Calculated properties

We ran HSE06-D3(BJ)//r2SCAN+rVV10 on the reaction HfCl4 → HfCl3* + Cl* at a full inhibitor layer of 1,2,4-triazole (bound by triazole + OH* → C2H2N3* + H2O; 4.2 per nm²), less one molecule per cell, on amorphous HfO₂ film surface with an areal OH density of 6.7/nm² (1.19 nm² surface unit cell) (remark: not checked against measurements; one patch of a glass that a learned potential made) and found that its reaction energy before product desorption, relative to the separated reactants is -1.67 eV.
We ran r2SCAN+rVV10 on H2 adsorbed on a full inhibitor layer of CF3COOH (bound by CF3COOH → C2O2F3* + ½ H2; 5.6 per nm²) on bare TiN(100) (1.78 nm² cell) and found that its closest approach of the molecule's H to any surface F atom is 2.91 angstrom and its total Bader charge of the adsorbed molecule is 0.01 e.
When the reaction O-H* + Mo(MeCp)(CO)2(NO) → O-Mo(CO)2(NO)* + MeCpH (Mo(MeCp)(CO)2(NO) = dicarbonyl(methylcyclopentadienyl)(nitrosyl)molybdenum) at a full inhibitor layer of bis(dimethylamino)dimethylsilane (bound by SiMe2(NMe2)2 + H* → SiC4H12N* + C2H7N; 2.1 per nm²) on amorphous SiO₂ film surface with an areal OH density of 4.1/nm² (1.45 nm² surface unit cell, gas-phase pressure of 10 Pa) is calculated with transition-state theory on HSE06-D3(BJ)//r2SCAN+rVV10 (remark: not checked against measurements; from a constrained structure, not a true saddle; one patch of a glass that a learned potential made; the slab has a lower form; with estimated vibrations), the log10 of the net turnover frequency in s⁻¹ at 150 °C, neglecting competing reactions is -16.0, the log10 of the net turnover frequency in s⁻¹ at 250 °C, neglecting competing reactions is -13.2 and the log10 of the net turnover frequency in s⁻¹ at 350 °C, neglecting competing reactions is -11.2.